- Cl6 Nb1 O4 Pr3 [P63/m], (10-10) facet: band alignment in G0W0 (on r2SCAN's bands) (remark: 4f levels left out) E_vac − E_VBM at the G0W0 level 10.21 eV, EA (G0W0, most stable surface) 4.61 eV
- Ge1 Nb3 Te6 [Pnma]: r2SCAN+rVV10 bulk elastic modulus 38 GPa
- Bi1 O4 Sc1 [P2/c], V_O defect: r2SCAN, against HSE06's band edges oxygen vacancy donor level below the conduction band minimum 0.89 eV, defect acceptor level above the valence band edge 2.46 eV
- ZrTiTe4 [P2/m]: r2SCAN+D4 density ρ 6.08 g/cm3, formation energy with respect to competing phases 15 meV/atom, density of states at the Fermi level 0.32 per eV per atom
- Sr2Zn3O5 [Immm]: the study of doping limits (r2SCAN, against HSE06's band edges) E_CBM − E_pin for n-type doping -0.37 eV, p-type pinning level E_pin − E_VBM 0.37 eV, doping limit (lesser of n-type and p-type) -0.37 eV
- half-Heusler YNiSb, (100) facet, no spin: r²SCAN specific surface energy 1.29 J m⁻²
- barium triselenide (BaSe3) [P-421m]: r2SCAN+rVV10 electron DOS mass 0.85 m0, m*_DOS,h 3.26 m0, minimum energy separation to the next conduction band for states near the CBM 0.11 eV, effective electron mass m_n* in the direction of lowest mass 0.48 m0, heaviest principal electron mass 0.89 m0, energy separation between the CBM and the opposite-spin conduction band edge 0.00 eV
- hafnium monoboride (HfB) [R-3m], rich: B: r²SCAN surface energy of the most stable facet and termination in the B-rich limit 2.02 J m⁻², work function Φ for the most stable facet and termination at the B-rich limit 4.88 eV
- Cd(VO)2(PO4)2 [P21/c]: r2SCAN+U formation energy -2.39 eV/atom
- Lu1 Pt2 Si1 [Pnma], (101) facet: GGA-PBEsol specific surface energy 1.66 J m⁻²
- Ge1 Nb1 Ru2 [I4/mmm]: r²SCAN (remark: the magnetic order is undecided) magnetization M 0.21 μB per atom
- Ta1 Te5 [Cmcm]: vdW-DF-cx mean atomic volume 29.8 Å^3/atom
- Ge1 Ni1 V1 [Pnma], (210) facet: r²SCAN (remark: on (210), C next to V, H to Ni and V) final-state energy for CH4 dissociation onto adjacent sites (r2SCAN) -0.03 eV
- Nb2CH2 [P-3m1]: r²SCAN density ρ 7.14 g/cm3, formation energy with respect to competing phases -10 meV/atom, cohesion energy 5.51 eV/atom, density of states at the Fermi level 0.36 per eV per atom
- S5 Sb1 Se1 [P1]: r2SCAN+rVV10 bulk elastic modulus 9 GPa
- ScMg3 [Pm-3m], (211) surface: r²SCAN electron work function 3.51 eV
- antiperovskite Ba3SnO: r2SCAN+rVV10 bulk elastic modulus 43 GPa
- gallium(III) phosphide (GaP): HSE06 computed E_g^dir 2.78 eV, computed E_g (with SOC) 2.23 eV; vs experimental value: smallest direct gap = 2.9 eV (sphalerite), band gap = 2.26 eV (cubic, 300 K)
- Cr1 La2 Mg1 O6 [P-1]: r²SCAN computed band gap E_g 0.24 eV
- copper aluminum telluride (CuAlTe2) [I-42d], (112) facet: r²SCAN (remark: may be polar) specific surface energy 0.52 J m⁻²
- SmCu2Ge2 [I4/mmm]: r²SCAN formation energy -0.58 eV/atom
- Ba2MoN3 [Cmce]: r²SCAN G-modulus 33 GPa, Young's modulus 86 GPa
- MnP-type PdGe [Pnma], (011) surface: r²SCAN (remark: on (011), next to Ge) final-state energy for H2S dissociation onto adjacent sites (r2SCAN) -0.92 eV
- Ba5 O14 V5 [Cm], (010) facet: r²SCAN r2SCAN molecular adsorption energy of H2 -0.26 eV